Calculated properties

Within PET-OMAD-S (machine-learned potential), Hf2Ti2CN [Cmmm, #65] is found to have a G_Hill of 123.8 GPa, a Hill Young's modulus EH of 303.3 GPa, a Poisson's ratio (Voigt–Reuss–Hill average) of 0.226, a longitudinal sound speed in the polycrystalline material of 6.063 km/s, a transverse wave speed cT in a polycrystalline solid of 3.610 km/s and an elastic-constant Debye temperature TD of 494.2 K.
CaBi2HfO6 [R3, #146] was studied in PBEsol, where its G_Hill equals 32.20 GPa, its Hill Young's modulus EH equals 86.62 GPa, its elastic constant C11 equals 167.8 GPa, its elastic constant C12 equals 114.1 GPa and its elastic constant C13 equals 53.40 GPa.
HfV2C2 [R-3m, #166] was studied in PET-MAD-S 1.6 (machine-learned potential), where its G_Hill equals 115.0 GPa, its Hill Young's modulus EH equals 287.9 GPa, its elastic constant C11 equals 432.1 GPa, its elastic constant C12 equals 84.57 GPa, its elastic constant C13 equals 84.69 GPa and its elastic constant C33 equals 368.4 GPa.
NaLaIn2Br6 [R3, #146] was studied in PET-OMAD-S (machine-learned potential), where its G_Hill equals 5.95 GPa, its Hill Young's modulus EH equals 16.14 GPa, its elastic constant C11 equals 28.44 GPa, its elastic constant C12 equals 19.01 GPa, its elastic constant C13 equals 13.75 GPa and its elastic constant C33 equals 21.83 GPa.
Within SevenNet-0 (machine-learned potential), Pd5Ag2Cu [I4/mmm, #139] is found to have a G_Hill of 30.17 GPa, a Hill Young's modulus EH of 84.12 GPa, an elastic constant C11 of 174.7 GPa, an elastic constant C12 of 90.14 GPa, an elastic constant C13 of 128.4 GPa and an elastic constant C33 of 155.7 GPa.
InAl2BSb4 [P3m1, #156] was studied in MACE-MPA-0 (machine-learned potential), where its G_Hill equals 22.30 GPa, its Hill Young's modulus EH equals 58.71 GPa, its elastic constant C11 equals 79.56 GPa, its elastic constant C12 equals 36.89 GPa, its elastic constant C13 equals 35.41 GPa and its elastic constant C33 equals 109.8 GPa.
CuAgCdSnS4 [I-4, #82] was studied in PET-MAD-S 1.6 (machine-learned potential), where its G_Hill equals 17.07 GPa, its Hill Young's modulus EH equals 46.88 GPa, its elastic constant C11 equals 75.12 GPa, its elastic constant C12 equals 58.08 GPa, its elastic constant C13 equals 54.17 GPa and its elastic constant C33 equals 70.92 GPa.
LaYCdZn [P4mm, #99] was studied in MACE-MPA-0 (machine-learned potential), where its G_Hill equals 22.46 GPa, its Hill Young's modulus EH equals 58.09 GPa, its elastic constant C11 equals 64.07 GPa, its elastic constant C12 equals 35.23 GPa, its elastic constant C13 equals 40.41 GPa and its elastic constant C33 equals 61.87 GPa.
Ir4Sn3Pb5 [P-43m, #215] was studied in PBEsol, where its G_Hill equals 29.88 GPa, its Hill Young's modulus EH equals 82.13 GPa, its maximum zone-centre phonon frequency ω_max of the modelled cell equals 153.0 cm^-1, its mixing enthalpy with respect to Fm-3m IrSn2 and Fm-3m IrPb2 equals 19.17 meV atom⁻¹, its Poisson's ratio (Voigt–Reuss–Hill average) equals 0.374 and its longitudinal sound speed in the polycrystalline material equals 3.380 km/s.
La2SeSO6Cl2 [Pm, #6] was studied in MACE-MPA-0+D3(BJ) (machine-learned potential), where its G_Hill equals 13.71 GPa, its Hill Young's modulus EH equals 36.84 GPa, its maximum zone-centre phonon frequency ω_max of the modelled cell equals 932.1 cm^-1, its Poisson's ratio (Voigt–Reuss–Hill average) equals 0.344, its longitudinal sound speed in the polycrystalline material equals 4.149 km/s and its transverse wave speed cT in a polycrystalline solid equals 2.024 km/s.
Within PET-OMAD-S (machine-learned potential), Y3CuZn2 [P-3m1, #164] is found to have a G_Hill of 30.40 GPa, a Hill Young's modulus EH of 78.71 GPa, an elastic constant C11 of 108.1 GPa, an elastic constant C12 of 46.09 GPa, an elastic constant C13 of 37.33 GPa and an elastic constant C33 of 117.3 GPa.
Within MACE-MPA-0 (machine-learned potential), CdNiSnSe4 [I-4, #82] (remark: not the ground state) is found to have a G_Hill of 12.31 GPa, a Hill Young's modulus EH of 31.54 GPa, an elastic constant C11 of 34.99 GPa, an elastic constant C12 of 21.33 GPa, an elastic constant C13 of 19.43 GPa and an elastic constant C33 of 28.22 GPa.